MgIn2Se4 (space group I-42m)
functional: PET-OMat-S (machine-learned potential)
volume: 29.6 Å³/atom

orthorhombic Cu1 Ni1 Zn1 (space group #74)
functional: GGA-PBEsol
bulk modulus: 152 GPa

cubic Ir1 Mo1 Ta1 Ti1 (space group #216)
functional: GGA-PBEsol
elastic Debye temperature: 396.1 K

hexagonal Cu1 Ni1 Sb2 Sr2 (space group #187)
functional: TASK
calculated band gap: 0.00 eV

tetragonal Mg1 Zn1 Zr1 (space group #129)
functional: BLYP
energy of formation: -0.18 eV/atom

trigonal Ge8 Pb1 Sn3 (space group #156), (11-20) biaxial strain, ε = -2.25%
functional: r2SCAN+rVV10
volume: 26.1 Å³/atom

monoclinic Br1 Ga1 Se1 (space group #11), constrained to the GaSeCl lattice
functional: HSE06+D3
remark: without LO-TO splitting
top optical phonon: 338 cm-1

cubic Hf1 Ir1 Sn1 (space group #216)
functional: r²SCAN
lattice constant a: 6.332 Å
density: 12.81 g/cm³
mean distance to the nearest neighbour: 2.742 Å